Simulation summary

W3Nb5(110) surface [P4/mmm, no. 123], 6.8 Å film by r2SCAN meta-GGA => electronic DOS in a window of about ±0.2 eV centered on the Fermi energy 1.023 states/eV per atom
InPt2Y, film with its surfaces parallel to the (010) planes, about 9 Å thick (on the ordered crystal's own axes), with Al for the outermost In by HISS => electronic DOS in a window of about ±0.2 eV centered on the Fermi energy 0.389 states/eV per atom
ZnAuPd3 [C2/c, no. 15] by DFT (PBEsol) => electronic DOS in a window of about ±0.2 eV centered on the Fermi energy 0.502 states/eV per atom
TiZrSi, film with its surfaces parallel to the (001) planes, about 7 Å thick (on the ordered crystal's own axes) by PBEsol+SOC => electronic DOS in a window of about ±0.2 eV centered on the Fermi energy 1.196 states/eV per atom
SnNi3Pt4 [I4/mmm, no. 139] by HSE06 hybrid DFT (remark: doubtful: the run may have ended in a false, metastable or unconverged electronic or spin state) => electronic DOS in a window of about ±0.2 eV centered on the Fermi energy 0.313 states/eV per atom, spin polarization near EF -40.35 %, largest on-site spin moment 1.258 μ_B
PdZrSi(10-10) surface [P-62m, no. 189], 5.7 Å film by r²SCAN+SOC => electronic DOS in a window of about ±0.2 eV centered on the Fermi energy 0.866 states/eV per atom
marcasite-type ruthenium dinitride(100) surface, 8.1 Å film by HSE06 hybrid DFT => electronic DOS in a window of about ±0.2 eV centered on the Fermi energy 0.281 states/eV per atom
SnIn4Mg4 [I4/mmm, no. 139] by DFT (PBEsol) => electronic DOS in a window of about ±0.2 eV centered on the Fermi energy 0.441 states/eV per atom, C11 48.51 GPa, C12 49.01 GPa, C13 38.49 GPa, C33 58.05 GPa, C44 11.50 GPa